Simulation summary

1. SrSc$_2$O$_4$ (strontium scandate) in Fd$\bar{3}$m: PBEsol net magnetic moment μ 0.0 μB per atom